First-principles data

triclinic SrMgNiP$_{2}$O$_{8}$ (P$\bar{1}$, no. 2) / r2SCAN+U / elastic modulus c$_{24}$ 5.1 GPa / elastic modulus c$_{25}$ 8.9 GPa / elastic modulus c$_{26}$ 9.1 GPa / elastic modulus c$_{34}$ 4.4 GPa / elastic modulus c$_{35}$ 9.0 GPa / elastic modulus c$_{36}$ 1.8 GPa
La8ZnGa2 (C2/m) / r²SCAN / elastic modulus c$_{44}$ 27.6 GPa / elastic modulus c$_{55}$ 3.3 GPa / elastic modulus c$_{66}$ 18.1 GPa / elastic modulus c$_{15}$ -2.5 GPa / elastic modulus c$_{25}$ -2.6 GPa / elastic modulus c$_{35}$ 2.3 GPa
tetragonal ZnLa$_{3}$ (P4/mmm, no. 123) / r²SCAN / elastic modulus c$_{11}$ 63.8 GPa / elastic modulus c$_{12}$ 17.1 GPa / elastic modulus c$_{13}$ 23.9 GPa / elastic modulus c$_{33}$ 47.0 GPa / elastic modulus c$_{44}$ 31.4 GPa / elastic modulus c$_{66}$ 18.4 GPa
monoclinic In$_{2}$ZnSe$_{2}$S$_{2}$ (C2, no. 5) / r2SCAN+rVV10 / elastic modulus c$_{46}$ 0.0 GPa
orthorhombic ThPr$_{2}$S$_{5}$ (Pnma, no. 62) / r²SCAN / elastic modulus c$_{44}$ 44.5 GPa / elastic modulus c$_{55}$ 39.6 GPa / elastic modulus c$_{66}$ 41.0 GPa
V4Mo2Al3 (C2/m) / r²SCAN / elastic modulus c$_{11}$ 270 GPa / elastic modulus c$_{12}$ 111 GPa / elastic modulus c$_{13}$ 67.9 GPa / elastic modulus c$_{22}$ 205 GPa / elastic modulus c$_{23}$ 110 GPa / elastic modulus c$_{33}$ 264 GPa
CsPd2F5 (Imma) / r²SCAN / elastic modulus c$_{44}$ 22.8 GPa / elastic modulus c$_{55}$ 4.3 GPa / elastic modulus c$_{66}$ 13.0 GPa
monoclinic NiMgY (C2/m, no. 12) / r²SCAN / elastic modulus c$_{44}$ 45.0 GPa / elastic modulus c$_{55}$ 35.1 GPa / elastic modulus c$_{66}$ 35.4 GPa / elastic modulus c$_{15}$ -0.8 GPa / elastic modulus c$_{25}$ -2.4 GPa / elastic modulus c$_{35}$ 2.4 GPa
hollandite-type MnO$_{2}$ / r2SCAN+U / elastic modulus c$_{16}$ -17.7 GPa
triclinic AgSrP$_{3}$O$_{9}$ (P$\bar{1}$, no. 2) / r²SCAN / elastic modulus c$_{45}$ 1.6 GPa / elastic modulus c$_{46}$ 1.7 GPa / elastic modulus c$_{56}$ 1.7 GPa
triclinic VNbF$_{6}$ (P$\bar{1}$, no. 2) / r2SCAN+U / elastic modulus c$_{11}$ 37.2 GPa / elastic modulus c$_{12}$ -12.9 GPa / elastic modulus c$_{13}$ 18.2 GPa / elastic modulus c$_{22}$ 35.1 GPa / elastic modulus c$_{23}$ 18.0 GPa / elastic modulus c$_{33}$ 64.5 GPa
orthorhombic Mo$_{3}$V$_{3}$B$_{4}$ (Amm2, no. 38) / r²SCAN / elastic modulus c$_{44}$ 226 GPa / elastic modulus c$_{55}$ 224 GPa / elastic modulus c$_{66}$ 228 GPa